Computed values

According to r2SCAN+rVV10, dual cation-doped m-Hf$_{0.5}$Zr$_{0.5}$O$_{2}$ (P21/c) with La on 12.5% and Ge on 6.25% of cation sites and charge-compensating vacancies on 3.12% of O sites (fully relaxed, single Hf$_{13}$Zr$_{13}$La$_{4}$Ge$_{2}$O$_{62}$ SQS) has an average Born effective charge of La of 4.30 e, an average Born effective charge of Hf of 5.14 e, an average Born effective charge of Zr of 5.21 e, an average Born effective charge of Ge of 4.26 e and an average Born effective charge of O of -2.59 e. At the r2SCAN+rVV10 level, lanthanum-doped Hf$_{0.5}$Zr$_{0.5}$O$_{2}$ in the polar Pca2_1 phase, La on 18.8% of cation sites with compensating V_O on 4.69% of O sites (fully relaxed, single Hf$_{13}$Zr$_{13}$La$_{6}$O$_{61}$ SQS) (remark: the polar phase is strongly distorted) shows an average Born effective charge of La of 4.24 e, an average Born effective charge of Hf of 5.19 e, an average Born effective charge of Zr of 5.24 e and an average Born effective charge of O of -2.64 e. According to r2SCAN+rVV10, dual cation-doped m-HfO$_{2}$ (P21/c) with La on 6.25% and Si on 3.12% of cation sites and charge-compensating vacancies on 1.56% of O sites (fully relaxed, single Hf$_{29}$La$_{2}$SiO$_{63}$ SQS) has an average Born effective charge of La of 4.25 e, an average Born effective charge of Hf of 5.10 e, an average Born effective charge of Si of 4.01 e and an average Born effective charge of O of -2.55 e. According to r2SCAN+rVV10, polar orthorhombic (Pca21) ZrO2 with La on 6.25% of the cation sites and Nb on 6.25% of the cation sites ((001) film at +2% biaxial strain, one quasi-random Zr28La2Nb2O64 cell) has an average Born effective charge of La of 4.33 e, an average Born effective charge of Zr of 5.39 e, an average Born effective charge of Nb of 6.22 e and an average Born effective charge of O of -2.69 e.